First-principles data

When SrTa2Si4O14 [Pc, monoclinic] is calculated with r2SCAN, the modulus of rigidity is 56 GPa and the Young's modulus is 138 GPa.

When silicon monoselenide (SiSe) [Cmc21, orthorhombic] is calculated with r2SCAN+D4, the cell volume per atom is 22.3 Å^3/atom.